Compound & Space group & System & Functional & Surface energy [J/m2] \\
\hline
monoclinic KHf2Se4 & P2/m, monoclinic & (001)-oriented surface, alt. termination & DFT (PBE) & 0.3 \\
LiLa2Rh3 & R-3m & (0001) surface & r2SCAN meta-GGA & 1.1 \\
trigonal boron nitride & P3112, trigonal & (0001)-oriented surface & r2SCAN+D4 & 0.2 \\
tetragonal NaHf4P5 & I4/m, tetragonal & (310)-oriented surface & r2SCAN meta-GGA & 0.8 \\